Computed values

Crystal; Functional; Remark; Hopping diffusion barrier E_hop along the lowest-barrier direction [eV]
a single Cu adatom on one layer of pseudomorphic Ta on W(110); GGA-PBEsol; "not checked against measurements; the added element's arrangement is assumed"; 0.301